First-principles data

the reaction Rh(cod)(Cp)* → Rh(cod)* + (Cp)* on Rh(111) precovered with 5.1 O per nm², 1.57 nm² cell, cod: 1,5-cyclooctadiene by optB88-vdW//rev-vdW-DF2 (remark: the same calculation in rev-vdW-DF2 missed its lab check on clean surfaces' barriers; the saddle is mainly another motion than the bond's breaking) => Ea from the adsorbed reactant 0.46 eV
scission of surface-bound CNC(CH3)NCO into surface-bound CH3C(N)NC and CO on Ir(111) by rev-vdW-DF2 (remark: this method missed its lab check) => Ea from the adsorbed reactant 0.69 eV
reaction Ru(CH3NC(CH3)NCH2)(Me-amd)* → Ru(Me-amd)* + CH3NC(CH3)NCH2* on Ru(0001), Me-amd: N,N'-dimethylacetamidinate by optB88-vdW//rev-vdW-DF2 (remark: the same calculation in rev-vdW-DF2 missed its lab check) => Ea from the adsorbed reactant 0.79 eV
cyclo[C(CH3)CH2CH2CH2CH2CH2]* → cyclo[C(CH3)CH2CH2CH2CH2CH]* + H* on Mo(110) by rev-vdW-DF2 (remark: this method missed its lab check) => Ea from the adsorbed reactant 0.18 eV
fragmentation of surface-bound CH2NH into surface-bound CH2 and NH on the silicon-terminated (10-11) face of MoSi2 in its hexagonal form by rev-vdW-DF2 (remark: this method missed its lab check) => Ea from the adsorbed reactant 1.40 eV, transition-state level on the energy profile, with the gas-phase reactant as zero -0.73 eV